Computed values

DFT-r2SCAN gives Zr<sub>4</sub>YO<sub>9</sub> in P1 a nearest-neighbour Zr–O distance of 2.04 Å and a nearest-neighbour Y–O distance of 2.23 Å.
r2SCAN+rVV10 gives hydrohalite (NaCl·2H<sub>2</sub>O) a Na a-axis RMS displacement at 298 K of 0.167 Å, a r.m.s. amplitude of vibration of sodium parallel to the b axis at 298 K of 0.154 Å, an rms thermal displacement of Na atoms parallel to c at 298 K of 0.155 Å, an O a-axis RMS displacement at 298 K of 0.172 Å, a r.m.s. amplitude of vibration of oxygen parallel to the b axis at 298 K of 0.171 Å and an rms thermal displacement of O atoms parallel to c at 298 K of 0.174 Å.
r2SCAN+SOC predicts that holes in CsAlF<sub>4</sub>·2H<sub>2</sub>O in C2/c (remark: The holes are so heavy that they may hop rather than move in bands, which the calculation assumes) has a Seebeck coefficient S at room temperature and doping concentration 1e+18 cm⁻³ of 766 uV/K, a Seebeck coefficient S at room temperature and doping concentration 1e+19 cm⁻³ of 568 uV/K, a Seebeck coefficient S at room temperature and doping concentration 1e+20 cm⁻³ of 370 uV/K and a Seebeck coefficient S at room temperature and doping concentration 1e+21 cm⁻³ of 176 uV/K.
DFT-r2SCAN predicts that AgYSeS in Cmm2 (at 300 K) has a frequency at which the normalised accumulated lattice thermal conductivity reaches 50% of 32 1/cm and a frequency at which the normalised accumulated lattice thermal conductivity reaches 90% of 136 1/cm.